DFT results

formula  symmetry  system  theory  result  measured
AgCu4  C2/m  Fe substituting for Cu, 1 in 24  r²SCAN  lattice constant a 8.272 Å; lattice constant b 3.694 Å; lattice constant c 5.851 Å; mean distance from the doped site to its 12 nearest neighbours 2.622 Å; change in volume per atom 0.402 %  -
α-UO3  P-3m1  -  HSE06  lattice constant a 3.761 Å; lattice constant c 4.083 Å; density 9.499 g/cm³; mean distance to the nearest neighbour 2.130 Å; shortest distance between two atoms 2.041 Å  a = 3.971, c = 4.168 Å (α), density 8.34 g/cm³ (UO3(I), hexagonal, calculated from X-ray cell, X-ray diffraction)
Cr23C6-type Fe23B6  -  -  GGA-PBEsol  lattice constant a 10.45 Å  a = 10.67 Å (cubic)
monoclinic lanthanum bismuth iron oxide LaBi3Fe4O12  Pm, no. 6  -  r²SCAN  lattice constant a 5.466 Å; lattice constant b 7.854 Å; lattice constant c 5.665 Å  -
hexagonal titanium ruthenium aluminum carbide Ti6RuAlC4  P-6m2, no. 187  Sn at the Al position, sublattice concentration 1/4  r²SCAN  lattice constant a 3.055 Å; lattice constant c 18.24 Å; mean distance from the doped site to its 12 nearest neighbours 2.986 Å; change in volume per atom 0.530 %  -
orthorhombic titanium arsenide Ti2As  Pnma, no. 62  -  r²SCAN  lattice constant a 6.620 Å; lattice constant b 3.520 Å; lattice constant c 8.204 Å  -
CoPt4Ni4  I4/mmm  -  r²SCAN  lattice constant a 7.969 Å; lattice constant c 3.688 Å  -
tetragonal gold silicide Au6Si  P4/mmm, no. 123  -  r²SCAN  lattice constant a 4.189 Å; lattice constant c 7.032 Å  -